Simulation summary

Crystal	Symmetry	Case	Functional	Remark	²⁷Al quadrupolar coupling constant [MHz]	Voronoi atomic spin population ρ [electrons]
aluminium nitride	-	boron atom occupying an aluminum lattice site, charge +1, spin 1/2, about Cs symmetry, nucleus: Al with 4 N at 1.87 to 1.90 Å, 1.9 Å from the atom with the most spin	DD-PBE0 on HSE06 geometries	-	5.46	0.002
alpha-aluminium oxide	R-3c	aluminum self-interstitial, charge 0, spin 1/2, about C3 symmetry, nucleus: Al with 3 O at 1.81 Å, part of the defect and with the most spin	PBEsol on HSE06 geometries	the state is in doubt	6.67	0.299